Simulation summary

We ran r2SCAN meta-GGA on an O atom (bonded to 1 Ga and 2 Zn; 3.82 Å from the defect) at an O vacancy (charge +2; the missing O was bonded to 1 Ga and 3 Zn; nearest metals Ga at 2.1 Å, Zn at 2.4 Å, Zn at 2.4 Å, Zn at 2.6 Å and Zn at 3.3 Å) in a-GaZnO (Ga:Zn = 1:2) (remark: not checked against measurements; a learned potential made the glass; includes a lasting rearrangement of the glass; without the cell's charged background, about 0.2 eV higher per unit of positive charge; with the core hole its sign may differ) and found that its O 1s XPS binding energy shift (initial-state approximation) referenced to the mean of all O sites in the defect-free film is -0.48 eV and its defect-induced initial-state shift in the O 1s binding energy of the same atom is 0.32 eV.
When SF6 adsorbed on bare GaAs(110) (coverage 0.74 per nm², reacted: split into SF3 (unbound) and 3 × F (on Ga), 3 S-F bonds opened) is calculated with r²SCAN+rVV10 (remark: this method missed its lab check; other products may be lower), the energy change on reactive adsorption of the gas-phase molecule (negative if exothermic) is -2.50 eV.